compound, symmetry, system, functional, remark, result
NaCl-type lithium iodide(110) surface, -, 10.5 Å film, LDA, doubtful: it includes the strain energy of another functional's geometry, surface energy 0.30 J/m²
Rh4CuAl3, Pmmm, "cobalt-on-rhodium substitution (Co(Rh)) (next to 8 Al and 6 Rh), 1 in 16", BEEF-vdW, doubtful: it includes the strain energy of another functional's geometry, substitution energy 1.16 eV
In4Ga4SeSTe6, Pm, -, vdW-DF-C09, doubtful: it includes the strain energy of another functional's geometry, energy of mixing from In2Ga2SeTe3 and In2Ga2STe3 in the R3m structure 0.628 meV/atom
CrIr2Rh, I-4m2, "(100) surface, 3.8 Å film", PBEsol, -, surface energy 3.10 J/m²
Sn3Ge4Si5, P1, "neutral vacant silicon site (Va(Si)) (next to 2 Ge, 1 Si and 1 Sn), 24-atom cell, from the pure elements", PBEsol, -, formation energy 1.48 eV
Sn3S4Se2, R3, "sheet, 1 layer", LDA, doubtful, ionization energy 6.42 eV
RuAl3, P42/mnm, "Si substituting for Al (9-fold site), 1 in 24", PET-OMat-S (machine-learned potential), -, substitution energy 0.17 eV
Pd2SbTe3, P-3, "niobium-on-antimony substitution (Nb(Sb)), 1 in 6", r²SCAN, -, substitution energy 1.59 eV
BaSr2Te3, C2/c, -, PBEsol, -, hole mass (harmonic mean over directions) 0.342 m_e; shear modulus (Hill average) 20.07 GPa; Young's modulus (Hill average) 50.37 GPa; highest zone-centre vibration of the computed cell 137.1 cm⁻¹; Poisson's ratio (Hill average) 0.255; longitudinal speed of sound in a polycrystal 3.470 km/s
Ag4Zn3, I4/mmm, -, PBEsol, without LO-TO splitting, highest zone-center phonon 175 cm⁻¹
La2Rh3Ge, R-3m, "neutral interstitial boron atom (B(i)), 24-atom cell, from the pure elements", HSE06, doubtful: it includes the strain energy of another functional's geometry, formation energy 1.84 eV
La2NSeF(110) surface, C2/m, 3.8 Å film, LDA, "doubtful: the cells may differ in a second way, such as a distortion that only some of them made, so their differences needn't come from the stated change", electron affinity 2.21 eV
Sr2Pd2Al, Fdd2, "(100) surface, 7.7 Å film", r²SCAN, -, density of states within about 0.2 eV of the Fermi level 0.681 states/eV per atom
Ti2MoMn3(110) surface, P4/mmm, 8.3 Å film, PET-OMat-S (machine-learned potential), -, surface energy 2.51 J/m²
ordered Ge0.75Si0.25, R3m, "lead-on-germanium substitution (Pb(Ge)) (site 4 of 12), 1 in 36", r²SCAN, -, substitution energy 0.97 eV
rhombohedral Al4C3, R-3m, "Br substituting for C (5-fold site), 1 in 27", PET-OMAD-S (machine-learned potential), -, substitution energy 2.15 eV